DFT results

crystal, case, functional, shortest bond from adsorbate N to surface In [angstrom], shortest bond from adsorbate Ta to surface O [angstrom], largest-magnitude change in Ta-N bond length on adsorption (signed) [angstrom], largest-magnitude change in C-N bond length on adsorption (signed) [angstrom], largest C-C bond length change upon adsorption [angstrom]
Ta(NtBu)(NEt2)3 adsorbed on bare bixbyite In2O3(111), "coverage 0.56 per nm², intact", r2SCAN+rVV10, 2.35, 2.31, 0.179, 0.028, -0.015